Computed values

According to DFT-HSE06, aluminum-site mercury (Hg_Al) in orthorhombic Sc3InAl2N6 (Pmmm) (sublattice concentration 1/8) has a computed largest eigenvalue gap in the neighborhood of the Fermi level of 1.609 eV and a computed electronic gap between occupied and empty levels of 0.000 eV.
At the DFT-HSE06 level, neutral arsenic on the phosphorus site (As_P) in tetragonal InAl3P2As2 (P-4m2) (32-atom host supercell) shows a computed largest eigenvalue gap in the neighborhood of the Fermi level of 1.932 eV and a computed electronic gap between occupied and empty levels of 1.932 eV.
According to r2SCAN50, monoclinic Sn3Ge5Se5Te3 (Pm) has a computed largest eigenvalue gap in the neighborhood of the Fermi level of 2.259 eV and a computed electronic gap between occupied and empty levels of 2.259 eV.
At the DFT-HSE06 level, aluminum-site tin (Sn_Al) (site 1 of 4) in orthorhombic InAl4P2As3 (Imm2) (sublattice concentration 1/12) shows a computed largest eigenvalue gap in the neighborhood of the Fermi level of 1.620 eV and a computed electronic gap between occupied and empty levels of 0.000 eV.
At the DFT-HSE06 level, niobium-site titanium (Ti_Nb) in rhombohedral LiNbO2 (lithium niobite) (R3m) (sublattice concentration 1/13) (remark: doubtful: a missing or small moment may come from starting with too little spin, or none) shows a computed largest eigenvalue gap in the neighborhood of the Fermi level of 2.191 eV and a computed electronic gap between occupied and empty levels of 0.000 eV.
At the DFT-HSE06 level, Nb substituting for In in CdIn2O4 (I41/amd) (1 in 8) (remark: doubtful: the moment doesn't fit the electron count, so bands are partly filled on this k-mesh) shows a computed largest eigenvalue gap in the neighborhood of the Fermi level of 2.390 eV, a computed electronic gap between occupied and empty levels of 0.000 eV, a total spin magnetic moment of the cell of 1.25 μB and a largest atomic spin magnetic moment of 0.816 μB.
According to DFT-HSE06, gallium-site germanium (Ge_Ga) (site 6 of 6) in monoclinic Ga6AlP2As5 (Cm) (sublattice concentration 1/12) has a computed largest eigenvalue gap in the neighborhood of the Fermi level of 1.320 eV and a computed electronic gap between occupied and empty levels of 0.000 eV.
As measured, undoped CdTiO3 (phase not stated) has a band gap of 2.8 eV. According to DFT-HSE06, cadmium-site aluminum (Al_Cd) (site 1 of 2) in orthorhombic CdTiO3 (cadmium metatitanate) (Pmc21) (sublattice concentration 1/8) has a computed largest eigenvalue gap in the neighborhood of the Fermi level of 3.514 eV and a computed electronic gap between occupied and empty levels of 0.000 eV.